Computed values

| Compound | Symmetry | System | Method | Remark | Result |
|---|---|---|---|---|---|
| TaMoSe4 | Pmma | sheet, 3 layers | HSE06+D3(BJ) | - | density of states within about 0.2 eV of the Fermi level 0.394 states/eV per atom |
| La6AlSb2 | P-62m | (10-10) surface, 7.3 Å film | r²SCAN+D3(BJ) | - | density of states within about 0.2 eV of the Fermi level 1.614 states/eV per atom |
| LaIr2B2C | I4/mmm | - | r²SCAN-L | - | density of states within about 0.2 eV of the Fermi level 0.404 states/eV per atom |
| Ag7Cu(110) | P4/mmm, #123 | 8.1 Å thick film | GGA-PBEsol | doubtful | density of states within about 0.2 eV of the Fermi level 0.347 states/eV per atom |
| Ti2InN | R3m, #160 | - | LDA | - | density of states within about 0.2 eV of the Fermi level 0.571 states/eV per atom; mean Fermi velocity 2.663 10⁵ m/s |
| Ti2Ni | I4/mcm, #140 | - | HSEsol | - | density of states within about 0.2 eV of the Fermi level 0.809 states/eV per atom |
| Co4Pd(10-11) | R-3m, #166 | 4.4 Å thick film | HSE | doubtful: the cells may be in different spin or electronic states, so their differences needn't come from the stated change | density of states within about 0.2 eV of the Fermi level 0.277 states/eV per atom; spin polarisation near the Fermi level -19.09 %; largest spin moment on one atom 2.311 μB |
| MoCr4(110) | I4/m, #87 | 9.1 Å thick film | BEEF-vdW | - | density of states within about 0.2 eV of the Fermi level 0.899 states/eV per atom |
| LaZnSi(110) | I41md, #109 | 7.5 Å thick film | r²SCAN | - | density of states within about 0.2 eV of the Fermi level 0.540 states/eV per atom |
| NiCuAl2(110) | Fm-3m, #225 | 10.3 Å thick film | GGA-PBEsol | - | density of states within about 0.2 eV of the Fermi level 0.366 states/eV per atom |
| TiNi2CuAl2(010) | Amm2, #38 | 8.5 Å thick film | r²SCAN+rVV10 | - | density of states within about 0.2 eV of the Fermi level 0.600 states/eV per atom |
| YZn3 | - | (001)-oriented film, ca. 10 Å thick | optB88-vdW | - | density of states within about 0.2 eV of the Fermi level 0.707 states/eV per atom |
| RuCrP2(010) | Pmc21, #26 | 12.2 Å thick film | r²SCAN | - | density of states within about 0.2 eV of the Fermi level 0.894 states/eV per atom |
| SrAgAl2Si | Imm2, #44 | - | v2-sregTM | - | density of states within about 0.2 eV of the Fermi level 0.225 states/eV per atom |
| SnSeTe | C2/m, #12 | - | LDA | - | density of states within about 0.2 eV of the Fermi level 0.457 states/eV per atom |
| Ti3WNi2(110) | P4/mmm, #123 | 6.6 Å thick film | GGA-PBEsol | - | density of states within about 0.2 eV of the Fermi level 1.365 states/eV per atom |